{"formula": "Ba5As3", "sg": "P63/mcm", "case": "(10-11) surface, ending in Ba over As", "xc": "r2SCAN+rVV10", "calculated forbidden gap width at the crystal surface [eV]": 0.00}
{"formula": "Na2AgAs", "sg": "Cmcm", "case": "(110) surface, ending in Na over As", "xc": "r2SCAN", "calculated forbidden gap width at the crystal surface [eV]": 1.03}
{"formula": "Pb2Ti4O9F2", "sg": "C2/m", "case": "(010) surface, ending in Pb2Ti4O9F2 over Pb2Ti4O9F2", "xc": "r2SCAN", "calculated forbidden gap width at the crystal surface [eV]": 2.73}
{"formula": "K4Mo2O6S2·3H2O", "sg": "C2/c", "case": "(110) surface, ending in H over O", "xc": "r2SCAN", "calculated forbidden gap width at the crystal surface [eV]": 2.88}